DFT results

DFT (PBEsol) gives potassium lutetium iron sulfide (KLu2FeS6) [R-3] (remark: without LO-TO splitting) a highest-frequency Γ mode without LO–TO splitting of 349 1/cm.
HISS predicts that the Sr-Au-Pb compound Sr2Au3Pb [R-3m] (on the lattice of Sr2Au3Ge) (remark: without LO-TO splitting) has a highest-frequency Γ mode without LO–TO splitting of 173 1/cm.
PET-MAD-S 1.6 (machine-learned potential) predicts that gallium indium selenide (GaInSe2) [R3m] (remark: without LO-TO splitting) has a highest-frequency Γ mode without LO–TO splitting of 185 1/cm.
r2SCAN meta-GGA gives copper zinc lead sulfide (Cu2ZnPbS4) [I-4] (remark: without LO-TO splitting) a highest-frequency Γ mode without LO–TO splitting of 299 1/cm.